{"compound": "rhombohedral lanthanum aluminate", "system": "(Hf_Al–Mg_Al) defect complex, charge state 0", "method": "r2SCAN", "remark": "such values missed their lab check, which had only other elements", "initial-state La 3d core-level shift (CLS) in binding energy vs. pristine bulk, mean over 3 atoms 4.6 Å from the defect centre [eV]": -0.06}